Compound; Symmetry; System; Theory; Remark; Result
InGaZnO4 (amorphous); -; "O atom (bonded to 1 Ga and 2 Zn; 3.48 Å from the defect) at an O vacancy holding one H (charge -1; as H on metal; the missing O was bonded to 1 Ga and 2 Zn; nearest metals Ga at 1.8 Å, Zn at 2.1 Å, In at 2.5 Å, Zn at 3.0 Å and Zn at 3.4 Å)"; r2SCAN; "not checked against measurements; a learned potential made the glass; metals trap two of the electrons, and in HSE06 such forms are almost never as stable as charge +1; includes a lasting rearrangement of the glass; without the cell's charged background, about 0.2 eV higher per unit of positive charge; with the core hole its sign may differ"; "initial-state oxygen 1s core-electron binding energy minus its mean value in the film without defects -0.08 eV; initial-state ΔBE(O 1s) vs. the same atom without the defect 0.30 eV"
amorphous In-Ga-Zn-O (In:Ga:Zn = 1:2:1); -; "Ga atom (bonded to 5 O; to 4 O without the defect; 3.29 Å from the defect) at interstitial H (charge -1; as a hydroxyl; nearest metals In at 2.6 Å, Ga at 2.6 Å, In at 2.6 Å, Ga at 2.9 Å and Ga at 3.3 Å)"; LAK on r2SCAN geometries; "such values missed their lab check; a learned potential made the glass; metals trap two of the electrons, and in HSE06 such forms are almost never as stable as charge +1; includes a lasting rearrangement of the glass"; ⁷¹Ga QCC (C_Q) -13.8 MHz
O vacancy with added H near the interface of SiO2 on Si(001) (model 2); -; distance from interface 1 into the Si: 0.8 Å; HSE06; "one site in one model; shallow levels aren't counted; the passivant doesn't stay bonded at the defect; includes a wider rearrangement of the stack"; "stable charge state at the Si VBM 1 e; charge state of lowest formation energy at the Si conduction band minimum -1 e"
bare Ru(0001); -; "surface Ru atom (bonded to H and 9 Ru; level with the adsorbate-free surface's top heavy atom; one of 4 alike) beside reacted SiH3(NMe2) (split into C2H6NSi (on Ru) and 3 × H (on Ru)), coverage 0.99 per nm²"; RPBE ΔSCF on r2SCAN+rVV10 geometries; "its lab check passed, but had no case like this; other products may be lower"; "binding energy Eb of the ruthenium 3d5/2 level with respect to the Fermi energy after calibration to one experimental line 279.70 eV; EB(Ru 3d5/2) − EB(substrate Ru 3d5/2) -0.30 eV"
TiCl4/TaC(100) adsorption system with a bare substrate; -; adsorbed as the whole molecule, 0.78 per square nanometre; r2SCAN+rVV10; -; "shortest bond from adsorbate Cl to surface Ta 2.56 Å; shortest bond from adsorbate Ti to surface C 1.98 Å; maximum change in Ti–Cl bond length upon adsorption 0.218 Å"
Hf–Ir pair (neutral atoms, isolated); -; zero of energy at infinitely separated atoms, lowest electronic state obtained; scalar-relativistic ωB97M-V; "not checked against measurements; lacks spin-orbit coupling, which matters here"; "pair potential V(r) at r = 1.1 Å 162.4 eV; pair potential V(r) at r = 1.2 Å 96.90 eV; pair potential V(r) at r = 1.3 Å 56.75 eV; pair potential V(r) at r = 1.4 Å 31.99 eV; pair potential V(r) at r = 1.5 Å 16.69 eV; pair potential V(r) at r = 1.6 Å 7.301 eV"
the gas-phase dissociative electron attachment e⁻ + BH2(NH2) → BH(NH2)⁻ + H; -; -; CCSD(T)//ωB97X-D3(BJ); not checked against measurements; Eth (thermochemical, 0 K) 4.60 eV
4H-silicon carbide; P63mc; v_C-v_C, both defects at cubic (k) sites of the C sublattice, net magnetic moment 1 μB when the charge is +1 and 0 μB when it is 0; HISS; -; "ΔQ in the one-dimensional configuration coordinate diagram (+1/0) 1.34 amu^½ Å; largest atomic displacement between the +1 and 0 charge states 0.20 Å"
aqueous oxidation of the Si-Si bond of SiF-Si under the dimer of a nine-atom cage cut from Si(100) and capped with H (a cluster model of silicon) by peracetic acid; -; 3 more waters included explicitly, 1 mol dm⁻³ etchant, oxidation proceeds stepwise; ωB97M-V/C-PCM//B3LYP-D4; "this method missed its lab check; the change with temperature is unreliable"; per-bond log10 TST rate (rate in s⁻¹) for 1 M etchant at T = 80 °C -2.0
AlN in the flat-layer P6_3/mmc-type hexagonal structure (planarity imposed), 27.1% of cation sites occupied by Sc; -; pinned to the wurtzite polymorph's (0001) surface mesh, biaxial in-plane strain of -1%, cation disorder from a single Al35Sc13N48 SQS; r2SCAN+rVV10; not checked against measurements; ΔE vs. wurtzite film 348.3 meV per formula unit
TiO2 crystallized in the anatase phase; -; C2/m phase, (101) film, biaxial strain of +0.5%; G0W0@PBEsol on r2SCAN+rVV10 geometries; not checked against measurements; calculated band-gap energy 3.87 eV
formation of adsorbed Cp and H from adsorbed cyclopentadiene on the Mo3Si(110) slab terminated by silicon; -; -; RPBE//rev-vdW-DF2; not checked against measurements; reaction energy with each species adsorbed separately 0.26 eV
hafnium silicate; I41/amd; v_Hf-v_O, lowest-energy configuration for each charge state; HSE06; not checked against measurements; "lowest eigenvalue of the elastic dipole tensor in charge state -2, with the Fermi level at the VBM (positive for lattice expansion) 8.5 eV; middle principal elastic dipole moment at charge -2, Fermi level at VBM (sign convention: positive expands the crystal) 12.2 eV; P1 in the -2 charge state for EF = Ev (elastic dipole principal values ordered P1 ≥ P2 ≥ P3, positive for dilatation of the crystal) 25.2 eV"
wurtzite ZnO; P63mc; Nb on Zn's site, charge +3; HSE06; -; "Nb self-force constant along the softest principal axis 40.3 eV/Å²; intermediate principal value of the onsite force-constant tensor Φii of the niobium atom 45.8 eV/Å²; maximum principal value of the onsite force-constant tensor Φii of the niobium atom 45.8 eV/Å²"
SiMe3F adsorbed on bare TiN(100); -; adsorbed as the whole molecule, 0.86 per square nanometre; r2SCAN+rVV10; -; "E_def(surface) 0.03 eV; adsorbate contribution to the deformation energy 0.06 eV; interaction energy between the deformed adsorbate and the deformed surface -0.87 eV; non-local dispersion part of the adsorption energy -0.40 eV"
wurtzite GaN doped with 41.7% Sc on the cation sites, with the dopants aligned in continuous columns along the c axis; -; unstrained Ga28Sc20N48 supercell; r2SCAN+rVV10; -; "average QTAIM atomic charge of Ga 1.64 e; average QTAIM atomic charge of Sc 1.89 e; average QTAIM atomic charge of N -1.75 e"
CH2C/NiSi(111) with mixed Ni/Si termination; -; -; rev-vdW-DF2; this method missed its lab check; energy of formation from CH4(g) and H2(g) 1.88 eV
the gas-phase dissociation ZnMeI⁺ → ZnI + CH3⁺; -; -; ωB97M-V//ωB97X-D3(BJ); not checked against measurements; energy of dissociation at 0 K 3.55 eV
substrate-free ZrO2 film 8 cation layers thick, cut parallel to the (100) plane of the tetragonal P42/nmc crystal; -; indexed in a 3.6 × 3.6 × 5.2 Å basis, double-sided H2O adsorption, 3 per side per 37 Å² cell; one-shot HSE06 on r2SCAN+rVV10 orbitals and geometries; "the same calculation in r2SCAN+rVV10 missed its lab check; rough, as the bare film leaves this phase"; mean H2O uptake energy per molecule, relative to the adsorbate-free film (negative if downhill) -1.008 eV
gas-phase dissociative electron attachment e⁻ + dmap → (CH3)2NCH2CHCH3⁻ + O; -; parent molecule: 1-dimethylamino-2-propoxyl radical; CCSD(T)//ωB97X-D3(BJ); not checked against measurements; Eth (thermochemical, 0 K) 3.84 eV
adsorbate-free monoclinic HfO2(001) surface; -; ordered monolayer of the carboxylic acid C9H18O2 (R-COOH → RCOO* + H*, R = octyl, H* on a surface anion), molecular coverage 2.53 nm⁻², 2 per periodic cell; BEEF-vdW on rev-vdW-DF2 geometries; "not checked against measurements; includes a rearrangement of the surface"; ΔE_rxn per molecule (vs uncoated surface + gas, negative if favourable) -2.54 eV
polar orthorhombic ZrO2 (space group 29) with a cation-site Ti fraction of 6.25%; -; (001) film, +3% epitaxial strain, one Zr30Ti2O64 SQS supercell; r2SCAN+rVV10; -; "average QTAIM atomic charge of Ti 2.35 e; average QTAIM atomic charge of Zr 2.69 e; average QTAIM atomic charge of O -1.34 e"
C15 ZrMo2; Fd-3m; after r2SCAN structural relaxation; r2SCAN + spin-orbit coupling + Boltzmann transport with a constant mean free path; not checked against measurements; "orbital magnetoresistance with the field perpendicular to the current (three-axis average, field × mean free path = 100 T nm) 0.51 %; orbital magnetoresistance with the field perpendicular to the current (three-axis average, field × mean free path = 1000 T nm) 23 %; longitudinal orbital magnetoresistance Δρ/ρ at Bℓ = 100 T nm, averaged over three axes 0.12 %; longitudinal orbital magnetoresistance Δρ/ρ at Bℓ = 1000 T nm, averaged over three axes 4.5 %"
V_O defect in the interface region of a-Al2O3 on a-InGa3Zn2O8; -; at a depth of 1.9 Å in amorphous Al2O3 from interface 1, with 2 Al and 1 Ga nearest neighbors; HISS; "one site in one model; a nearby site is lower; a lower state of another sort isn't counted; a lower structure may be missing; the same calculation in HSE06 missed its lab check"; defect effective U parameter centered on charge state +1 -0.42 eV